crystal  space group  case  functional  remark  result
Au2SbSe  R-3m  -  BLYP  doubtful: it includes the strain energy of another functional's geometry  formation energy from the elements 0.03 eV atom⁻¹
TaNb3C2N2  P3m1  -  GAM  -  formation energy from the elements -0.08 eV atom⁻¹
MnFe3Pd3Ni  Pmm2  +1.6% biaxial strain parallel to (001)  r2SCAN  -  V/N 13.7 Å³/atom
CdCoAl4O8  F-43m  -  r2SCAN  -  ρ_calc 4.831 g/cm³; average nearest-neighbor distance 1.936 Å; a-axis lattice constant 8.242 Å; average of the 4 shortest interatomic distances from the Cd site 2.070 Å
MoMnGe  P-62m  -  PET-OMat-S (machine-learned potential)  doubtful: it relaxed to a cell whose proportions differ from the given one's by over 8%  formation energy from the elements -0.06 eV atom⁻¹
Ge2H12B2N2  P21/c  at a pressure of 4 GPa  G0W0+BSE  -  RI at 589 nm (incl. excitons) 2.009
Ta5Ag3  C2/m  +1.6% biaxial strain parallel to (010)  r2SCAN  -  a-axis lattice constant 10.32 Å; cell length b 4.635 Å; length of lattice vector c 6.554 Å; ρ_calc 14.11 g/cm³; average nearest-neighbor distance 2.722 Å; shortest Ta nearest-neighbour distance 2.674 Å
RhBiSe  P213  under biaxial strain of +3% in the (111) plane, other dimensions fixed  PBEsol  doubtful: the gap is so narrow that the bands may be crossed or inverted  calculated lowest direct bandgap 0.575 eV
Cu2HgTiS4  I-42m  -  HSE06  -  calculated lowest direct bandgap 1.461 eV
AgAlGeO4  I-4  +1.2% biaxial strain in the (001) plane  HSE06  -  calculated band-gap energy 2.40 eV
C32H16B2Co2O8  P-1  uniaxially strained by +3.6% along [100], zero transverse strain  DSH  -  calculated lowest direct bandgap 4.396 eV
C18H14O2S2  P-1  at a pressure of 2 GPa  rVV10  -  calculated band-gap energy 0.62 eV
In2Ga2GeO8  C2/m  -  MACE-MPA-0 (machine-learned potential)  without LO-TO splitting  top zone-centre optical mode 731 cm^-1
Mn2NiGe  P4/mmm  -  PET-OMat-S (machine-learned potential)  -  C44 94.73 GPa; isotropic Poisson ratio (VRH) 0.270; longitudinal wave speed cL in a polycrystal 5.040 km s⁻¹; speed of sound (shear waves, polycrystal) 2.828 km s⁻¹; θD from the mean sound velocity 406.4 K
PbMoF6  R-3m  -  PBEsol  -  formation energy from the elements -2.36 eV atom⁻¹
NbRh8  I4/mmm  -  r2SCAN  -  formation energy from the elements -0.24 eV atom⁻¹